First-principles data

[r2SCAN on HSE06 geometries] GaN, substitutional Zn on the Ga site paired with substitutional Cd on the Ga site, charge -1, spin 1/2, about C1 symmetry, nucleus: Ga with 4 N at 1.91 to 1.95 Å, 1.91 Å from the atom with the most spin: ⁶⁹Ga nuclear quadrupole coupling eQV_zz/h = -8.27 MHz, atomic spin population (Voronoi partitioning) = -0.005 electrons
[DD-PBE0 on HSE06 geometries] beta-Ga2O3 [C2/m], Al on Ga's site next to Zn on Ga's site, charge 0, spin 1/2, on the Ga site with 4 O at a mean 1.84 Å and the Ga site with 6 O at a mean 2.00 Å, about C1 symmetry, nucleus: Ga with 4 O at 1.83 to 1.86 Å, 3.22 Å from the atom with the most spin: ⁶⁹Ga nuclear quadrupole coupling eQV_zz/h = 18.6 MHz, atomic spin population (Voronoi partitioning) = -0.003 electrons
[HSE06 hybrid DFT] alpha-quartz SiO2 [P3221], Ga on Si's site next to interstitial Cu, charge -1, spin 1/2, about C1 symmetry, nucleus: Ga with 4 O at 1.77 to 1.85 Å, part of the defect, 2.82 Å from the atom with the most spin (remark: this charge is never the stable one): ⁶⁹Ga nuclear quadrupole coupling eQV_zz/h = 26.3 MHz, η = 0.82, atomic spin population (Voronoi partitioning) = 0.002 electrons